Calculated properties

compound & space group & system & method & formation enthalpy [eV per atom] \\
\hline
Ti2NbB6 & P6/mmm & NM calculation & r²SCAN & -1.00 \\